Calculated properties

(101) face of alpha-cristobalite SiO2 carrying 4.9 hydroxyls per square nanometre as single silanols, C atom (in C7H12HfN; bonded to 3 H and N; C-N 1.46 Å) of the adsorbed product of the step O-Hf(C5H5)(NMe2)2* + H2 → O-HfH(C5H5)(NMe2)* + HNMe2 (earlier: HfCp(NMe2)3 binds at O-H and loses NMe2 as HNMe2), coverage 0.61 × 10¹⁴ cm⁻² by r²SCAN+rVV10 (remark: the product may have lower forms) -> C-H bond distance 1.10 angstrom, height along the surface normal, measured from the adsorbate-free slab's topmost heavy atom 3.1 angstrom